Crystal & System & Theory & Remark & Result \\
\hline
reaction HCOOH* → HCO* + OH* on Ru(0001) precovered with 1.9 (MeCp) per nm² & 1.59 nm² cell & r²SCAN+rVV10//rev-vdW-DF2 & the same calculation in rev-vdW-DF2 missed its lab check on clean surfaces' barriers; an adsorbed state may be short-lived & reverse activation barrier from the separately adsorbed products 1.04 eV \\
dissociation of adsorbed AlH(CH3)2 into adsorbed AlH(CH3) and CH3 on the Al-terminated (001) surface of θ-CuAl2 carrying 2.2 1-dimethylamino-2-propoxide (dmap) ligands per nm² & 1.83 nm² cell, dmap: 1-dimethylamino-2-propoxide & optB88-vdW//rev-vdW-DF2 & the same calculation in rev-vdW-DF2 missed its lab check on clean surfaces' barriers; the surface itself rearranges; the layer rearranges into a higher form than its reference, and a lower one may exist & reverse activation barrier from the separately adsorbed products 1.07 eV; ETS − E(gas-phase reactant) -0.61 eV \\
reaction Si3H8* → SiH3SiH2* + SiH3* on Si-terminated CoSi2(111) precovered with 1.3 iPr-amd per nm² & 1.49 nm² cell, iPr-amd: N,N'-diisopropylacetamidinate & RPBE//rev-vdW-DF2 & a lower path, on which other bonds change too, may exist; only an estimate, as no saddle converged & reverse activation barrier from the separately adsorbed products 1.48 eV; ETS − E(gas-phase reactant) 1.87 eV \\
N2H4* → 2 NH2* step on Ir(211) bearing an adlayer of 9.1 NH/nm² & 1.09 nm² cell & RPBE//rev-vdW-DF2 & the layer rearranges into a higher form than its reference, and a lower one may exist; the barrier may be too high, as the path starts above the reactants' lowest state; the saddle has no imaginary mode on a rigid slab; the barrier may be too low, as DFT didn't follow the whole path & reverse activation barrier from the separately adsorbed products 1.96 eV \\